First-principles data

Q: What does DFT (PBEsol) give for the (110) facet of MnRuCoSi (No. 216) (d_slab = 6.1 Å)?
A: The average nearest-neighbor distance is 2.412 Å, the distance between the top and bottom atomic planes of the slab is 4.297 Å and the shortest interatomic distance is 2.330 Å.

Task: estimate the DFT (r2SCAN) result for the (010) facet of MgZn6Ga2 (No. 71) (d_slab = 3.7 Å).
Answer: average nearest-neighbor distance 2.619 Å, distance between the top and bottom atomic planes of the slab 2.635 Å and shortest interatomic distance 2.514 Å

Task: estimate the DFT (PBEsol) result for the (110) facet of FeCoAl2 (No. 225) (d_slab = 8.0 Å).
Answer: average nearest-neighbor distance 2.434 Å, distance between the top and bottom atomic planes of the slab 6.234 Å and shortest interatomic distance 2.411 Å

Task: estimate the DFT (r2SCAN) result for the (010) facet of ordered In0.5Sc0.5N (No. 26) (d_slab = 12.2 Å).
Answer: average nearest-neighbor distance 2.085 Å, distance between the top and bottom atomic planes of the slab 10.07 Å and shortest interatomic distance 2.036 Å

Q: What does DFT (PBEsol) give for a thin (10-10)-oriented layer of Sc2FeCo3 (thickness ≈ 8 Å, indices referred to the ordered cell, Zr substituted for the outermost Sc)?
A: The average nearest-neighbor distance is 2.477 Å, the thickness excluding van der Waals radii is 7.036 Å and the substituent–host NN distance in the slab is 2.704 Å.

Task: estimate the r2SCAN+D3(BJ) result for a nanosheet of Al3B5N5P3 (No. 8) (1-layer).
Answer: average nearest-neighbor distance 1.665 Å, thickness excluding van der Waals radii 8.392 Å, a-axis lattice constant 3.020 Å and length of lattice vector b 5.065 Å

Task: estimate the hybrid DFT (HSE06) result for the (100) facet of NaLiSeO4 (No. 82) (d_slab = 7.9 Å).
Answer: average nearest-neighbor distance 1.764 Å, distance between the top and bottom atomic planes of the slab 7.321 Å and shortest interatomic distance 1.621 Å

Task: estimate the r2SCAN+rVV10 result for a nanosheet of CoSeBr (No. 12) (2 layers thick).
Answer: average nearest-neighbor distance 2.370 Å, thickness excluding van der Waals radii 8.717 Å and avg. interlayer spacing 5.894 Å

Q: What does DFT (r2SCAN) give for the (100) surface of K2PtSb2 (Cmcm) (6.9 Å film)?
A: The average nearest-neighbor distance is 2.935 Å, the distance between the top and bottom atomic planes of the slab is 4.930 Å and the shortest interatomic distance is 2.643 Å.

Q: What does DFT (r2SCAN) give for the (0001) facet of Pt3Sn (No. 194) (d_slab = 6.9 Å)?
A: The average nearest-neighbor distance is 2.812 Å, the distance between the top and bottom atomic planes of the slab is 4.777 Å and the shortest interatomic distance is 2.799 Å.

Q: What does DFT (PBEsol) give for a (001) film of Fe2PdNi6 (about 7 Å thick (on the ordered crystal's own axes), with Co for the outermost Ni)?
A: The average nearest-neighbor distance is 2.374 Å, the thickness excluding van der Waals radii is 6.073 Å and the substituent–host NN distance in the slab is 2.325 Å.

Q: What does DFT (r2SCAN) give for the (001) facet of ZrTiSi (No. 139) (d_slab = 22.0 Å)?
A: The average nearest-neighbor distance is 2.703 Å, the distance between the top and bottom atomic planes of the slab is 19.68 Å and the shortest interatomic distance is 2.664 Å.

Task: estimate the DFT (r2SCAN) result for the (100) facet of SrIr2SnSb (No. 129) (d_slab = 4.4 Å).
Answer: average nearest-neighbor distance 2.687 Å, distance between the top and bottom atomic planes of the slab 3.291 Å and shortest interatomic distance 2.518 Å

Q: What does DFT (r2SCAN) give for the (10-10) surface of Sc3RhAl3Si2 (P-62m) (17.1 Å film)?
A: The average nearest-neighbor distance is 2.614 Å, the distance between the top and bottom atomic planes of the slab is 15.92 Å and the shortest interatomic distance is 2.523 Å.

Q: What does DFT (PBEsol) give for the (11-20) facet of PdS (No. 194) (d_slab = 9.0 Å)?
A: The average nearest-neighbor distance is 2.416 Å, the distance between the top and bottom atomic planes of the slab is 7.131 Å and the shortest interatomic distance is 2.375 Å.

Task: estimate the DFT (r2SCAN) result for the (110) facet of TiTaMoRh (No. 216) (d_slab = 6.6 Å).
Answer: average nearest-neighbor distance 2.660 Å, distance between the top and bottom atomic planes of the slab 4.403 Å and shortest interatomic distance 2.633 Å

Q: What does DFT (r2SCAN) give for the (110) facet of Zr2Ru3PdSi3 (No. 38) (d_slab = 7.1 Å)?
A: The average nearest-neighbor distance is 2.436 Å, the distance between the top and bottom atomic planes of the slab is 6.060 Å and the shortest interatomic distance is 2.320 Å.

Task: estimate the hybrid DFT (HSE06) result for the (001) facet of CsTeSe3 (No. 14) (d_slab = 13.1 Å).
Answer: average nearest-neighbor distance 2.643 Å, distance between the top and bottom atomic planes of the slab 12.06 Å and shortest interatomic distance 2.349 Å

Q: What does DFT (r2SCAN) give for the (010) facet of Ca3Zn2Ge4 (No. 12) (d_slab = 6.3 Å)?
A: The average nearest-neighbor distance is 2.680 Å, the distance between the top and bottom atomic planes of the slab is 5.033 Å and the shortest interatomic distance is 2.470 Å.

Q: What does DFT (r2SCAN) give for the (110) facet of IrGe2 (No. 225) (d_slab = 12.5 Å)?
A: The average nearest-neighbor distance is 2.522 Å, the distance between the top and bottom atomic planes of the slab is 10.32 Å and the shortest interatomic distance is 2.498 Å.

Task: estimate the DFT (r2SCAN) result for the (001) facet of Pd4Al (No. 198) (d_slab = 9.9 Å).
Answer: average nearest-neighbor distance 2.552 Å, distance between the top and bottom atomic planes of the slab 9.027 Å and shortest interatomic distance 2.456 Å

Task: estimate the DFT (r2SCAN) result for the (10-10) facet of CdO (No. 176) (d_slab = 19.7 Å).
Answer: average nearest-neighbor distance 2.121 Å, distance between the top and bottom atomic planes of the slab 17.55 Å and shortest interatomic distance 2.068 Å

Task: estimate the DFT (PBEsol) result for the (110) facet of CoSn4 (No. 142) (d_slab = 4.3 Å).
Answer: average nearest-neighbor distance 2.533 Å, distance between the top and bottom atomic planes of the slab 3.785 Å and shortest interatomic distance 2.482 Å

Q: What does DFT (r2SCAN) give for the (11-20) facet of NiAuAgIn2 (No. 156) (d_slab = 4.4 Å)?
A: The average nearest-neighbor distance is 2.637 Å, the distance between the top and bottom atomic planes of the slab is 2.714 Å and the shortest interatomic distance is 2.550 Å.